First-principles data

Compound & Symmetry & Method & Result \\
\hline
Sc5NiPd2 & Pbam & r2SCAN & states at the Fermi level per eV per atom of its element (Sc 3d) 0.87; states at the Fermi level per eV per atom of its element (Ni 3d) 0.32; states at the Fermi level per eV per atom of its element (Pd 4d) 0.16 \\
Y₄PtAsSe₂ & P2/m, No. 10 & r2SCAN & states at the Fermi level per eV per atom of its element (Y 4d) 0.92; states at the Fermi level per eV per atom of its element (Pt 5d) 0.15; states at the Fermi level per eV per atom of its element (As 4s) 0.006; states at the Fermi level per eV per atom of its element (As 4p) 0.10; states at the Fermi level per eV per atom of its element (Se 4p) 0.068 \\
ScZr₂Pd₃ & P4/mmm, No. 123 & r2SCAN & states at the Fermi level per eV per atom of its element (Sc 3d) 0.66; states at the Fermi level per eV per atom of its element (Zr 4d) 1.25; states at the Fermi level per eV per atom of its element (Pd 4d) 0.27 \\
TlAg₂MnCl₆ & P1, No. 1 & r2SCAN+U+rVV10 & states at the Fermi level per eV per atom of its element (Tl 6s) 0.008; states at the Fermi level per eV per atom of its element (Tl 6p) 0.004; states at the Fermi level per eV per atom of its element (Ag 4d) 0.36; states at the Fermi level per eV per atom of its element (Mn 3d) 0.040; states at the Fermi level per eV per atom of its element (Cl 3p) 0.18 \\